Simulation summary

| formula | case | theory | remark | result |
|---|---|---|---|---|
| bare Ru(0001) | reaction RuO4 → RuO3* + O* at a full inhibitor layer of butyl(dimethylamino)dimethylsilane (bound by SiMe2(nBu)(NMe2) → SiC8H20N* + ½ H2; 1.9 per nm²), 1.57 nm² cell | optB88-vdW//r2SCAN+rVV10 | not checked against measurements; an unconfirmed saddle; the inhibitors move aside, over an unknown barrier | ETS − E(separated reactants) -4.20 eV; ΔETS = ETS(with inhibitor) − ETS(without inhibitor), best site on each surface 0.36 eV |
| amorphous SiO2 with 4.1 OH per 100 Å² of surface | reaction [C5H9O2]* + HfCp(NMe2)3 → NMe2* + [C5H9O2]Hf(C5H5)(NMe2)2 (HfCp(NMe2)3 = (cyclopentadienyl)tris(dimethylamido)hafnium) at a full inhibitor layer of pivalic acid (bound by tBuCOOH + OH* → C5H9O2* + H2O; 2.8 per nm²), in-plane cell area 1.45 nm² | optB88-vdW//r2SCAN+rVV10 | not checked against measurements; a spectator ligand has slipped on or left its metal; one patch of a glass that a learned potential made; the slab has a lower form | ETS − E(separated reactants) 1.03 eV; activation barrier relative to the adsorbed state 2.30 eV |
| amorphous Si3N4 with surface densities of 4.3 NH2 and 4.3 NH per nm² | reaction N-H* + RuCp2 → N-Ru(C5H5)* + CpH (RuCp2 = bis(cyclopentadienyl)ruthenium) at a full inhibitor layer of acetic acid (bound by AcOH + NH2* → C2H3O2* + NH3; 4.3 per nm²), in-plane cell area 1.16 nm² | rev-vdW-DF2//r2SCAN+rVV10 | not checked against measurements; its edge-sharing tetrahedra may be unusually reactive; one patch of a glass that a learned potential made; the slab has a lower form | ETS − E(separated reactants) 2.74 eV; activation barrier relative to the adsorbed state 3.41 eV; ΔETS = ETS(with inhibitor) − ETS(without inhibitor), best site on each surface 1.01 eV; reaction energy from the separated reactants to the adsorbed products 1.68 eV; net reaction energy with reactants and products at infinite separation 2.86 eV |
| amorphous HfO2 with 6.7 OH per 100 Å² of surface | reaction O-[C4H12NSi]* + Hf(MeCp)2Me(OMe) → O-Hf(MeCp)2(OMe)* + [C4H12NSi]Me (Hf(MeCp)2Me(OMe) = methoxo(methyl)bis(methylcyclopentadienyl)hafnium) at a full inhibitor layer of bis(dimethylamino)dimethylsilane (bound by SiMe2(NMe2)2 + H* → SiC4H12N* + C2H7N; 1.7 per nm²), in-plane cell area 1.19 nm² | rev-vdW-DF2//r2SCAN+rVV10 | not checked against measurements; from a constrained structure, not a true saddle; one patch of a glass that a learned potential made; other bonds change too | ETS − E(separated reactants) 3.34 eV; activation barrier relative to the adsorbed state 3.91 eV |
| bare W(110) slab | reaction [C4H10O3P]* + MoCl5 → Cl* + [C4H10O3P]MoCl4* at a full inhibitor layer of butylphosphonic acid (bound by BuPO3H2 → PC4H10O3* + ½ H2; 5.4 per nm²), less one molecule per cell,, in-plane cell area 1.48 nm² | r2SCAN+rVV10 | not checked against measurements; the reference layer relaxed to a lower form; the top may be a constrained point on the way into the layer | ETS − E(separated reactants) -2.48 eV |
| amorphous Al2O3 with 7.2 OH per 100 Å² of surface | reaction O-H* + AlMe2(OiPr) → O-AlMe2* + iPrOH (AlMe2(OiPr) = isopropoxodimethylaluminium) at a full inhibitor layer of acetic acid (bound by AcOH + OH* → C2H3O2* + H2O; 5.4 per nm²), less one molecule per cell,, in-plane cell area 1.11 nm² | ωB97M-V//r2SCAN+rVV10 | not checked against measurements; one patch of a glass that a learned potential made; the reference layer relaxed to a lower form; the slab has a lower form | ETS − E(separated reactants) -0.03 eV; activation barrier relative to the adsorbed state 1.69 eV; ΔETS = ETS(with inhibitor) − ETS(without inhibitor), best site on each surface 2.29 eV; reaction energy from the separated reactants to the adsorbed products -0.94 eV; net reaction energy with reactants and products at infinite separation -0.63 eV |
| bare Cu(111) slab | reaction Hf(OiPr)4 → C12H27HfO4* + H* (by C-H scission; Hf(OiPr)4 = tetraisopropoxohafnium) at a full inhibitor layer of butanethiol (bound by BuSH → C4H9S* + ½ H2; 6.1 per nm²), less one molecule per cell,, in-plane cell area 1.48 nm² | r2SCAN+rVV10 | not checked against measurements; an unconfirmed saddle | ETS − E(separated reactants) 1.17 eV; activation barrier relative to the adsorbed state 2.08 eV; ΔETS = ETS(with inhibitor) − ETS(without inhibitor), best site on each surface 2.19 eV |
| bare Mo(110) | reaction Mo(PhEt)2 → Mo(PhEt)* + PhEt* (Mo(PhEt)2 = bis(ethylbenzene)molybdenum) at a full inhibitor layer of butylphosphonic acid (bound by BuPO3H2 → PC4H10O3* + ½ H2; 5.9 per nm²), less one molecule per cell,, 1.54 nm² cell | rev-vdW-DF2//r2SCAN+rVV10 | not checked against measurements; a structure isn't fully relaxed; a surface atom is drawn up, over an unknown barrier; from a constrained structure, not a true saddle; its electronic state is in doubt; the inhibitors move aside, over an unknown barrier; the reference layer relaxed to a lower form | ETS − E(separated reactants) 8.57 eV; activation barrier relative to the adsorbed state 9.02 eV; ΔETS = ETS(with inhibitor) − ETS(without inhibitor), best site on each surface 11.47 eV |